SiO₂ (amorphous, surface OH: 4.1 nm⁻²), band of the rock of CH2 bonded to C and N (mixed with the rock of CH3 bonded to C; rock of CH3 bonded to N; the higher in wavenumber of 2 such; 2 modes per cell) at the reacting site before the step O-H* + O-Hf(NEtMe)3* → (O)2Hf(NEtMe)2* + HNEtMe (earlier: Hf(NEtMe)4 binds at O-H and loses NEtMe as HNEtMe), cell area 1.5 nm²
functional: GGA-PBEsol
remark: not checked against measurements; one small patch, and a learned potential made the glass
infrared intensity (per cell, field normal to the surface): 1.5 km/mol

Si(100)-(2×1):H with one H bonded to each Si of every dimer, band of the rock of CH2 bonded to C and Si (mixed with the symmetric Si-O stretch of O bonded to C and Si; 2 modes per cell) at the reacting site after the step Si-H* + Si(nPr)(OMe)3 → Si-Si(nPr)(OMe)2* + MeOH, cell area 1.2 nm²
functional: GGA-PBEsol
remark: not checked against measurements; the product may have lower forms
infrared intensity (per cell, field normal to the surface): 33 km/mol

AlN(101̄0) with 1 ML NH₂ atop surface Al and 1 ML H atop surface N (one per site), band of the symmetric C-H stretch of CH3 bonded to N (5 modes per cell) at the reacting site after the step N-H* + Hf(NMe2)4 → N-Hf(NMe2)3* + HNMe2, cell area 0.9 nm²
functional: GGA-PBEsol
remark: not checked against measurements; the product may have lower forms; rough, from few k-points
infrared intensity (per cell, summed over both in-plane directions): 1000 km/mol

(1̄11) facet of monoclinic HfO₂ hydroxylated to 2.3 terminal and 2.3 bridging OH sites per nm², band of the umbrella of CH3 bonded to C (one mode per cell) at the reacting site after the step OH* + EtSH → SEt* + H2O, cell area 1.3 nm²
functional: GGA-PBEsol
remark: not checked against measurements; the product may have lower forms
infrared intensity (per cell, field normal to the surface): 0.0 km/mol

fluorinated rutile SnO2(110), with 4.7 terminal F and 4.7 bridging F per nm², band of the Sn-F stretch of F bonded to Sn (6 modes per cell), 1.3 nm² cell
functional: GGA-PBEsol
remark: not checked against measurements
infrared intensity (per cell, field normal to the surface): 120 km/mol

4H-SiC(0001), with one H on each top Si atom, band of the Si-H stretch of SiH bonded to three C (4 modes per cell) at the reacting site before the step Si-H* + SiMe3(NMe2) → Si-SiMe3* + HNMe2, 1.0 nm² cell
functional: GGA-PBEsol
remark: not checked against measurements
infrared intensity (per cell, field normal to the surface): 50 km/mol

clean Si0.5Ge0.5(001)-2×1, band of the antisymmetric Si-H stretch of SiH3 bonded to Si (one mode per cell) at the reacting site after the step SiH4(g) → SiH3* + H* (at the two atoms of one dimer (bare Si and bare Si)), cell area 2.5 nm²
functional: GGA-PBEsol
remark: not checked against measurements; the product may have lower forms
infrared intensity (per cell, field normal to the surface): 1.3 km/mol

Ru(0001) (clean), band of the Ru-B stretch of B bonded to two Cl and three Ru (mixed with the skeletal bend at B bonded to two Cl and three Ru; one mode per cell) at the reacting site after the step BCl3 → BCl2* + Cl*, cell area 1.0 nm²
functional: rev-vdW-DF2
remark: not checked against measurements; the product may have lower forms
infrared intensity (per cell, field normal to the surface): 1.7 km/mol

hydroxylated α-Al2O3(0001), with 15.3 bridging OH per nm², band of the O-H stretch of OH bonded to Mo (one mode per cell) at the reacting site after the step O-MoF5* + H2O → O-MoF4(OH)* + HF (earlier: MoF6 binds at O-H and loses F as HF), 1.4 nm² cell
functional: GGA-PBEsol
remark: not checked against measurements; the product may have lower forms; rough, from few k-points
infrared intensity (per cell, summed over both in-plane directions): 87 km/mol

β-Si3N4(0001) with 6.0 NH2 and 6.0 NH per nm², band of the scissor of NH2 bonded to Si (3 modes per cell) at the reacting site after the step N-H* + Hf(MeCp)2Me(OMe) → N-Hf(MeCp)2(OMe)* + CH4, 1.5 nm² cell
functional: r2SCAN+rVV10
remark: not checked against measurements; the product may have lower forms
infrared intensity (per cell, field normal to the surface): 71 km/mol

(0001)-oriented hexagonal La₂O₃ with a hydroxylated surface (OH coverage: 10.0 nm⁻²), band of the bend of OH bonded to three La (the 2nd highest in wavenumber of 6 such; one mode per cell), cell area 1.2 nm²
functional: GGA-PBEsol
remark: not checked against measurements; one of several forms of this termination; rough, from few k-points
infrared intensity (per cell, summed over both in-plane directions): 94 km/mol

zinc-blende ZnS(110), with one H2S for each top Zn, a third of them split into SH and H, band of the bend of SH bonded to three Zn (mixed with the rock of SH2 bonded to Zn; bend of SH bonded to Zn; 5 modes per cell), 1.2 nm² cell
functional: GGA-PBEsol
remark: not checked against measurements
infrared intensity (per cell, field normal to the surface): 1.6 km/mol

Mo(110) (clean), band of the antisymmetric N-H stretch of NH2 bonded to two Mo (one mode per cell) at the reacting site after the step NH3 → NH2* + H* (NH3 dissociates at a bond to H), cell area 1.1 nm²
functional: GGA-PBEsol
remark: not checked against measurements; the product may have lower forms
infrared intensity (per cell, field normal to the surface): 0.0 km/mol

Ge(100)-(2×1):H with one H bonded to each Ge of every dimer, band of the Ge-H stretch of GeH bonded to three Ge (one mode per cell) at the reacting site after the step Ge-H* + HfCl4 → Ge-HfCl3* + HCl, cell area 1.3 nm²
functional: GGA-PBEsol
remark: not checked against measurements; the product may have lower forms
infrared intensity (per cell, field normal to the surface): 14 km/mol

TiN(111), with a full layer of O in the places of the next N, band of the antisymmetric Ti-O stretch of O bonded to three Ti (22 modes per cell), cell area 0.9 nm²
functional: r2SCAN+rVV10
remark: not checked against measurements; an idealized termination; less sure, as it couples to atoms that were held
infrared intensity (per cell, field normal to the surface): 0.0 km/mol

hydroxylated wurtzite ZnO(0001), with 5.6 bridging OH per nm², band of the bend of OH bonded to three Zn (the higher in wavenumber of 2 such; one mode per cell) at the reacting site after the step O-H* + MoO2Cl2 → O-MoO2Cl* + HCl, 1.1 nm² cell
functional: r2SCAN+rVV10
remark: not checked against measurements; the slab has an unscreened polarization field; the product may have lower forms
infrared intensity (per cell, field normal to the surface): 0.1 km/mol

otherwise H-terminated Si₀.₂₅Ge₀.₇₅(001)-(2×1), band of the Si-Ge stretch of GeH3 bonded to Si (mixed with the motion of the slab's own bonds; 2 modes per cell) at the reacting site after the step Ge2H6(g) → GeH3* + GeH3* (at the two atoms of one dimer (bare Si and bare Si)), cell area 2.5 nm²
functional: r2SCAN+rVV10
remark: not checked against measurements; this method's intensities are noisy on Si and Ge, and weak ones by twofold or more; the product may have lower forms
infrared intensity (per cell, field normal to the surface): 0.0 km/mol

clean GaN(0001)-2×2 with Ga adatoms, band of the bend of OH bonded to Ga (one mode per cell) at the reacting site after the step H2O(g) → OH* + H* (at an adatom and the nearest rest atom (bare Ga and bare Ga)), cell area 1.0 nm²
functional: GGA-PBEsol
remark: not checked against measurements; the product may have lower forms; rough, from few k-points
infrared intensity (per cell, summed over both in-plane directions): 280 km/mol